DFT results

According to TM, monoclinic VPtSe₃Te in Pm has a density of states N(E) averaged over approximately EF ± 0.2 eV of 0.163 states/eV per atom, a spin polarization ratio near the Fermi energy of 22.10 % and a max. atomic spin moment ms of 1.182 μ_B.
According to DFT (r2SCAN), the (001) surface plane of LuVO₃ perovskite (7.7 Å thin film) has a density of states N(E) averaged over approximately EF ± 0.2 eV of 0.255 states/eV per atom, a spin polarization ratio near the Fermi energy of 100 % and a max. atomic spin moment ms of 1.648 μ_B.